{"compound": "PbSb2O6-type SrSb2O6", "space_group": "P-31m", "system": "+3% biaxial strain in the (0001) plane", "method": "CHGNet 0.3.0 (machine-learned potential)", "strain energy [meV per atom]": 15.22, "average in-plane normal stress (+ tensile, − compressive) [GPa]": 5.193}
{"compound": "Pb2CdSn3Te6", "space_group": "P4/mmm", "system": "-1% uniaxial strain along [110]", "method": "MACE-MPA-0 (machine-learned potential)", "strain energy [meV per atom]": 0.891, "uniaxial normal stress (compression negative) [GPa]": -0.882}
{"compound": "Sn5SSe4", "space_group": "R-3m", "system": "-1% biaxial strain in the (0001) plane", "method": "PET-OMAD-S (machine-learned potential)", "strain energy [meV per atom]": 0.810, "average in-plane normal stress (+ tensile, − compressive) [GPa]": -0.499}
{"compound": "TaNb3P4", "space_group": "C2", "system": "+3% biaxial strain in the (001) plane, other dimensions held", "method": "PET-OMat-S (machine-learned potential)", "strain energy [meV per atom]": 37.67, "average in-plane normal stress (+ tensile, − compressive) [GPa]": 11.67}
{"compound": "ThPd2Si2", "space_group": "I4/mmm", "system": "+2.4% biaxial strain in the (001) plane, other dimensions held", "method": "SevenNet-l3i5 (machine-learned potential)", "strain energy [meV per atom]": 18.82, "average in-plane normal stress (+ tensile, − compressive) [GPa]": 6.543}
{"compound": "MoWO6", "space_group": "P4mm", "system": "+1.2% biaxial strain in the (110) plane", "method": "CHGNet 0.3.0 (machine-learned potential)", "remark": "doubtful: the cells may differ in a second way, such as a distortion that only some of them made, so their differences needn't come from the stated change", "strain energy [meV per atom]": 4.213}
{"compound": "Ba3ZrTi2O9", "space_group": "Cmmm", "system": "+1.6% uniaxial strain along [100], other dimensions held", "method": "PET-OMAD-S (machine-learned potential)", "strain energy [meV per atom]": 3.085, "uniaxial normal stress (compression negative) [GPa]": 4.590}
{"compound": "Cu4Al3", "space_group": "C2/m", "system": "-1% biaxial strain in the (001) plane", "method": "EAM (force field)", "strain energy [meV per atom]": 1.223, "average in-plane normal stress (+ tensile, − compressive) [GPa]": -1.550}
{"compound": "L12 NbCo3", "space_group": "Pm-3m", "system": "-1% biaxial strain in the (001) plane", "method": "PET-OMAD-S (machine-learned potential)", "strain energy [meV per atom]": 2.690, "average in-plane normal stress (+ tensile, − compressive) [GPa]": -3.645}
{"compound": "chalcopyrite CuAlTe2", "system": "+2.4% uniaxial strain along [110], other dimensions held", "method": "DFT-PBEsol", "strain energy [meV per atom]": 4.476, "uniaxial normal stress (compression negative) [GPa]": 2.157}
{"compound": "cubic Co3O4", "system": "-4.5% biaxial strain in the (001) plane", "method": "DFT-PBE", "remark": "doubtful", "strain energy [meV per atom]": 37.38}
{"compound": "anti-CdI2-type Ti2O", "system": "+0.5% biaxial strain in the (0001) plane", "method": "PET-MAD-S 1.6 (machine-learned potential)", "strain energy [meV per atom]": 0.615, "average in-plane normal stress (+ tensile, − compressive) [GPa]": 1.603}
{"compound": "Co2Cu2Al", "space_group": "Imm2", "system": "-1.5% uniaxial strain along [100]", "method": "EAM (force field)", "remark": "doubtful: it relaxed to a cell whose proportions differ from the given one's by over 8%", "strain energy [meV per atom]": 0.935, "uniaxial normal stress (compression negative) [GPa]": -1.685}
{"compound": "K2PtC2", "space_group": "P-3m1", "system": "-2% biaxial strain in the (0001) plane", "method": "PBE0", "remark": "doubtful: it includes the strain energy of another functional's geometry", "strain energy [meV per atom]": 3.460}
{"compound": "18R-ZnS", "system": "+1.5% biaxial strain in the (0001) plane", "method": "DFT-PBE", "strain energy [meV per atom]": 3.689, "average in-plane normal stress (+ tensile, − compressive) [GPa]": 2.090}
{"compound": "Cu2O", "space_group": "Pn-3m", "system": "+1.5% biaxial strain in the (001) plane", "method": "PET-OMat-S (machine-learned potential)", "strain energy [meV per atom]": -0.419, "average in-plane normal stress (+ tensile, − compressive) [GPa]": -0.229}
{"compound": "AuIn2Sn2Sb", "space_group": "R3m", "system": "+1.2% biaxial strain in the (0001) plane", "method": "DFT-PBEsol", "remark": "doubtful", "strain energy [meV per atom]": 1.417}
{"compound": "InAlS3", "space_group": "R3c", "system": "+2% biaxial strain in the (0001) plane", "method": "SevenNet-0 (machine-learned potential)", "strain energy [meV per atom]": 7.539, "average in-plane normal stress (+ tensile, − compressive) [GPa]": 2.999}
{"compound": "graphite (C)", "space_group": "P6_3/mmc", "system": "+3% biaxial strain in the (0001) plane, other dimensions held", "method": "vdW-DF", "strain energy [meV per atom]": 54.78, "average in-plane normal stress (+ tensile, − compressive) [GPa]": 29.55}
{"compound": "TiO2", "space_group": "P3121", "system": "-0.75% uniaxial strain along [0001]", "method": "DFT (LDA)", "remark": "doubtful: it includes the strain energy of another functional's geometry", "strain energy [meV per atom]": -0.563}
{"compound": "cubic CsPbF3", "space_group": "Pm-3m", "system": "+1.5% biaxial strain in the (001) plane, other dimensions held", "method": "PBE+D3(BJ)", "strain energy [meV per atom]": 2.369, "average in-plane normal stress (+ tensile, − compressive) [GPa]": 1.426}
{"compound": "GaAlAsSb", "space_group": "R3m", "system": "+2% biaxial strain in the (10-10) plane", "method": "PET-MAD-S 1.6 (machine-learned potential)", "strain energy [meV per atom]": 7.842, "average in-plane normal stress (+ tensile, − compressive) [GPa]": 2.336}
{"compound": "Pb2SnNb3O9", "space_group": "P-3m1", "system": "+1% uniaxial strain along [11-20]", "method": "PET-OMAD-S (machine-learned potential)", "strain energy [meV per atom]": 0.412, "uniaxial normal stress (compression negative) [GPa]": 1.029}
{"compound": "natrite (Na2CO3)", "system": "-0.75% biaxial strain in the (001) plane", "method": "PBEsol+D3(BJ)", "strain energy [meV per atom]": 0.490, "average in-plane normal stress (+ tensile, − compressive) [GPa]": -0.955}